Calculated properties

## am-SiO2 with a surface OH concentration of 4.1 per nm², N atom (in a molecule with no bond to the surface; bonded to H and 2 Si; accepting an H bond from O, donating an H bond to O) of intact adsorbed SiMe3(NHSiMe3), coverage 0.69 × 10¹⁴ cm⁻²
r2SCAN ΔSCF on r2SCAN+rVV10 geometries results
remark: its lab check passed, but had no case like this; one small patch, and a learned potential made the glass; the surface is metastable, as it has a lower form
N 1s XPS peak position on a binding-energy scale zeroed at the adsorbate-free surface's vacuum level and calibrated with one measured line: 403.24 eV

## gaseous (cyclopentadienyl)tris(dimethylamido)hafnium (HfCp(NMe2)3), N atom (bonded to 2 C and Hf; one of 3 alike), isolated molecule
RPBE ΔSCF on r2SCAN+rVV10 geometries results
remark: its lab check passed, but lacked some of these elements
N 1s CEBE (vs. vacuum, calibrated to one measured line): 402.89 eV
EB(N 1s) − EB(N 1s of N bonded to 3 H in gas-phase NH3): -2.63 eV

## bare Ru(0001) slab, N atom (bonded to 3 C, and to Ru of the surface) of intact adsorbed NMe3, coverage 0.99 × 10¹⁴ cm⁻²
r2SCAN ΔSCF on r2SCAN+rVV10 geometries results
remark: its lab check passed, but had no case like this
N 1s core-electron binding energy (CEBE) from EF on a scale anchored to one measured line: 400.14 eV

## (0001) surface of β-Si3N4 with NH2 and NH coverages of 6.0 and 6.0 nm⁻², surface N atom (bonded to H and Si, and to Si of the adsorbate; donating an H bond to N; level with the adsorbate-free surface's top heavy atom) beside the adsorbed product of the step N-H* + SiHCl3 → N-SiHCl2* + HCl, coverage 0.67 × 10¹⁴ cm⁻²
PBEsol ΔSCF on r2SCAN+rVV10 geometries results
remark: its lab check passed, but had no case like this; the product may have lower forms
N 1s XPS peak position on a binding-energy scale zeroed at the adsorbate-free surface's vacuum level and calibrated with one measured line: 401.74 eV
XPS chemical shift of N 1s from the substrate component: 1.19 eV

## hydroxylated (-111) surface of monoclinic HfO2 with 2.3 terminal and 2.3 bridging OH groups per nm², N atom (in C7H11HfN; bonded to 2 C and Hf, and to Hf of the surface) of the adsorbed product of the step O-H* + O-Hf(C5H5)(NMe2)2* → (O)2Hf(C5H5)(NMe2)* + HNMe2 (earlier: HfCp(NMe2)3 binds at O-H and loses NMe2 as HNMe2), coverage 0.76 × 10¹⁴ cm⁻²
PBEsol ΔSCF on r2SCAN+rVV10 geometries results
remark: its lab check passed, but had no case like this; the product may have lower forms
N 1s XPS peak position on a binding-energy scale zeroed at the adsorbate-free surface's vacuum level and calibrated with one measured line: 403.24 eV

## pristine RuAl(110), N atom (bonded to 2 C and Al) of intact adsorbed Al(NMe2)3, coverage 1.00 × 10¹⁴ cm⁻²
RPBE ΔSCF on r2SCAN+rVV10 geometries results
remark: its lab check passed, but had no case like this
N 1s core-electron binding energy (CEBE) from EF on a scale anchored to one measured line: 398.03 eV

## clean C54 TiSi2(001) surface, N atom (bonded to 2 C and Hf) of intact adsorbed HfCp(NMe2)3, coverage 0.64 × 10¹⁴ cm⁻²
PBEsol ΔSCF on r2SCAN+rVV10 geometries results
remark: its lab check passed, but had no case like this; the thin slab distorts; the surface is metastable, as it has a lower form; partly dissociated, with a bond stretched by over 18%; the hole is probably overscreened in this small cell; a charge-transfer final state, so the main line may lie higher
N 1s core-electron binding energy (CEBE) from EF on a scale anchored to one measured line: 398.24 eV

## bare Rh(111) slab, N atom (bonded to N) of intact adsorbed N2, coverage 1.01 × 10¹⁴ cm⁻²
RPBE ΔSCF on r2SCAN+rVV10 geometries results
N 1s core-electron binding energy (CEBE) from EF on a scale anchored to one measured line: 398.81 eV